* SnTe2 (tin ditelluride), two-dimensional crystal: r2SCAN+D3(BJ) work function 5.17 eV
* C (carbon), two-dimensional crystal: HSE06 (remark: doubtful) work function 4.27 eV